First-principles data

With DFT (r2SCAN), we obtain for anatase-type zirconium dioxide a shortest Zr–O distance of 2.07 angstrom.
Calculations on rhombohedral Rb4Ce3USe8 (space group R-3m, No. 166) with r2SCAN+rVV10 yield a shortest U–Se distance of 2.98 angstrom, a shortest Ce–Se distance of 3.00 angstrom and a shortest Rb–Se distance of 3.44 angstrom.
With DFT (r2SCAN), we obtain for tetragonal Ba2SrHf2O7 (space group I4/mmm, No. 139) a shortest Hf–O distance of 2.06 angstrom, a shortest Ba–O distance of 2.66 angstrom and a shortest Sr–O distance of 2.89 angstrom.
With DFT (r2SCAN), we obtain for orthorhombic La2FeC2 (space group Pnma, No. 62) a shortest Fe–C distance of 1.80 angstrom and a shortest La–C distance of 2.59 angstrom.
Calculations on MnO2 (space group P42/m) with r2SCAN+U yield a shortest Mn–O distance of 1.88 angstrom.
With DFT (r2SCAN), we obtain for monoclinic Sr3AuSn3 (space group C2/m, No. 12) a shortest Au–Sn distance of 2.83 angstrom, a closest Sn–Sn contact distance of 2.93 angstrom and a shortest Sr–Sn distance of 3.37 angstrom.
With DFT (r2SCAN), we obtain for monoclinic Ca3Ga4Ge4 (space group C2/m, No. 12) a closest Ge–Ge contact distance of 2.49 angstrom, a shortest Ga–Ge distance of 2.50 angstrom, a shortest Ca–Ge distance of 3.03 angstrom and a shortest Ca–Ga distance of 3.04 angstrom.
With DFT (r2SCAN), we obtain for tetragonal Ba2AgIn3Al4 (space group P-4m2, No. 115) a shortest Ag–Al distance of 2.77 angstrom, a shortest In–Al distance of 2.77 angstrom and a shortest Ba–In distance of 3.59 angstrom.